monoclinic zirconium(IV) oxide, Si-vacancy pair (Si<sub>Zr</sub>–V<sub>Zr</sub>), charge -4, C1 symmetry by r²SCAN => ⟨d(Si–O)⟩ over 2 O neighbors of the defect Si 1.582 Å, net integrated spin magnetization 0 Bohr magnetons
bilayer of GaSe-type GaInS2 (S-Ga-In-S from the bottom) on HfSe2 in AbC AbbA stacking, sites lettered from the bottom, anions in capitals, strained to a common lattice by r²SCAN+rVV10 (remark: not checked against measurements) => theoretical E<sub>gap</sub> 0.85 eV